First-principles data

r²SCAN+rVV10 run on Nb4P3N (P-6m2) finished: formation energy from the elements = -1.10 eV per atom
r²SCAN run on BaMn3S4 (I-42d, no. 122) finished: site magnetic moment (max.) = 4.09 μB, magnetization = 0.30 T, energy by which FM order is favored over the best competing order = -336.9 meV per magnetic atom
r²SCAN+U run on LiMoO2 (Fd-3m, no. 227) finished: crystallographic density D_x = 5.48 g/cm3, energy relative to competing phases = 7 meV atom⁻¹
r²SCAN run on Mg3VO4 (Cmmm) finished: formation energy from the elements = -2.78 eV per atom
r²SCAN+rVV10 run on As3Pd5 (Pbam, no. 55) finished: crystallographic density D_x = 9.82 g/cm3, energy relative to competing phases = 85 meV atom⁻¹, cohesive energy (E_coh) = 4.22 eV per atom, N(E_F) = 0.41 per eV per atom
r²SCAN run on AuMoN (P4/nmm, no. 129) finished: total magnetic moment per atom = 0.00 μ_B/atom
r²SCAN run on Co3O7Pt2 (P-3c1, no. 165) finished: calculated band-gap energy = 0.00 eV
r²SCAN run on Co3IrS8Zn2 (R-3m, no. 166) finished: crystallographic density D_x = 5.52 g/cm3, energy relative to competing phases = 21 meV atom⁻¹, cohesive energy (E_coh) = 4.06 eV per atom